{"formula": "amorphous InGaZnO4 with a low mass density of 4.75 g cm⁻³", "case": "In atom (with a share of the trapped electrons; neighbours O at 2.21, 2.21, 2.24 and 2.29 Å; nearest metal In at 3.14 Å; 1.76 Å from the defect) at an O vacancy (charge 0; the missing O was bonded to 3 In; nearest metals In at 1.8 Å, In at 1.9 Å, In at 2.3 Å, Ga at 3.2 Å and Zn at 3.6 Å)", "xc": "r2SCAN ΔSCF", "remark": "not checked against measurements; a learned potential made the glass", "core-level In 3d binding-energy shift (relative to its element's mean in the defect-free film) [eV]": -0.21}